Computed values

compound  symmetry  case  method  result
MoVS₄  -  2D sheet  DFT-PBEsol  average nearest-neighbor distance 2.346 angstrom; thickness between the outermost atoms 3.094 angstrom; lattice parameter a 3.120 angstrom; lattice parameter b 5.409 angstrom; average distance from the Mo site to its 6 nearest neighbors 2.393 angstrom
RbSrLaWO₆  F-43m  -  DFT-PBEsol  V/N 16 Å³ per atom
Hf₄VN₅  R-3m  -  DFT-PBEsol  ρ 12.86 g/cc; average nearest-neighbor distance 2.196 angstrom; lattice parameter a 3.139 angstrom; lattice constant c 37.89 angstrom; average distance from the Hf site to its 6 nearest neighbors 2.228 angstrom
Cd4SSeTe2  P3m1  P3m1 order with 20% unlike pairs  Stillinger-Weber (force field)  V/N 30 Å³ per atom
BaPbSn2O6  P4/mmm  -1% uniaxial strain along [100]  SevenNet-l3i5 (machine-learned potential)  elastic strain energy 0.995 meV atom⁻¹; σ_uniaxial (tensile > 0) -2.247 GPa
GeZrO₄  P-4m2  using the HfZrO₄ cell parameters  HSE03  calculated bandgap 1.2 eV
Mo₂Ir  Fm-3m  using the Mo₂Co cell parameters  DFT (LDA)  average nearest-neighbor distance 2.439 angstrom; average distance from the Ir site to its 8 nearest neighbors 2.439 angstrom
TaCu  P4/nmm  -  PET-OMat-S (machine-learned potential)  ΔHf 0.1 eV per atom